DFT results

1. OCHNCHO* on Cu(111): r2SCAN+rVV10//rev-vdW-DF2 (remark: the same calculation in rev-vdW-DF2 missed its lab check) E_f (vs. H2O(g), CH4(g), NH3(g), H2(g)) 3.33 eV
2. a-InGaZnO4 (cooling rate 270 K/ps), O atom (bonded to 2 In and 1 Ga at 1.84 to 2.11 Å), quenched, defect-free, sample ID 7: LAK on r2SCAN geometries (remark: such values missed their lab check; a learned potential made the glass) ¹⁷O NMR quadrupolar coupling parameter C_Q 5.52 MHz
3. copper–bismuth neutral-atom pair in isolation, lowest state found, referenced to the free atoms: scalar-relativistic ωB97M-V (remark: not checked against measurements) interaction energy at a separation of 0.35 Å 8423.8 eV, interaction energy at a separation of 0.4 Å 5793.8 eV, interaction energy at a separation of 0.45 Å 4105.5 eV, interaction energy at a separation of 0.5 Å 2947.4 eV, interaction energy at a separation of 0.6 Å 1555.9 eV, interaction energy at a separation of 0.7 Å 873.5 eV
4. dissociation of an isolated WH2Cl4 molecule into WHCl4 and H⁻ upon capture of a free electron: PBE0-D3(BJ)//ωB97X-D3(BJ) (remark: not checked against measurements) 0 K thermochemical threshold energy 1.33 eV
5. reaction Al(N(CH3)2)(Cp)* → Al(Cp)* + N(CH3)2* on Al-terminated RuAl(100): r2SCAN+rVV10//rev-vdW-DF2 (remark: this method puts whole depositions too far uphill) ΔE_rxn (species adsorbed separately) 1.14 eV
6. amorphous multicomponent oxide with In, Ga and Zn cations in a mole ratio of 2:1:2, In atom (bonded to 6 O; 3.89 Å from the defect) at an O vacancy holding one H (charge -1; as H on metal; the missing O was bonded to 3 In; nearest metals In at 2.1 Å, In at 2.1 Å, In at 2.2 Å, Ga at 3.3 Å and In at 3.3 Å): DFT (r2SCAN) (remark: such values missed their lab check, which had only other elements; a learned potential made the glass; metals trap two of the electrons, and in HSE06 such forms are almost never as stable as charge +1) ¹¹⁵In C_Q 267 MHz, η (EFG) 0.42
7. the gas-phase ion-pair formation e⁻ + MoCp → Mo⁺ + Cp⁻ + e⁻: B2GP-PLYP-D3(BJ)//ωB97X-D3(BJ) (remark: not checked against measurements) 0 K thermochemical threshold energy 7.62 eV
8. H2S adsorbed on Br-terminated Si(100)-(2×1) with one Br per dimer atom, molecular adsorbate, areal density 0.85 nm⁻²: r2SCAN+rVV10 minimum nonbonded H(ads)···Br(surf) distance 3.06 Å, largest change in S-H bond length on adsorption 0.001 Å
9. MeOH adsorbed on amorphous SiO2 with 4.1 Si-CH3 per nm², molecular adsorbate, areal density 0.69 nm⁻²: RPBE-D3//r2SCAN+rVV10 (remark: not checked against measurements; one small patch, and a learned potential made the glass) electronic adsorption energy ΔE_ads, exothermic negative -0.43 eV
10. amorphous In-Zn-O with In:Zn = 1:1, Zn atom (bonded to 4 O; 3.90 Å from the defect) at an O vacancy (charge +2; the missing O was bonded to 3 In; nearest metals In at 1.9 Å, In at 2.1 Å, In at 2.6 Å, Zn at 2.9 Å and Zn at 3.3 Å): LAK on r2SCAN geometries (remark: such values missed their lab check; a learned potential made the glass) nuclear quadrupole coupling constant C_Q of ⁶⁷Zn 10.1 MHz
11. monoclinic HfZrO4 [Pc, no. 7], hafnium–oxygen divacancy (Vac_Hf–Vac_O), polar orthorhombic phase, Hf and Zr in alternate (001) planes, charge -3, spin 1/2, on the O site with 2 Hf and 1 Zr at a mean 2.11 Å, about C1 symmetry, nucleus: Hf with 7 O at 2.04 to 2.24 Å, 3.4 Å from the atom with the most spin: hybrid DFT (HSE06) site spin magnetisation (Voronoi-cell integration) 0.004 electrons, d-projected spin magnetization within the atom's PAW sphere 0.004 electrons
12. the gas-phase dissociative electron attachment e⁻ + TeCl(SMe) → Te(SMe)⁻ + Cl: PBE0-D3(BJ)//ωB97X-D3(BJ) (remark: not checked against measurements) 0 K thermochemical threshold energy 0.77 eV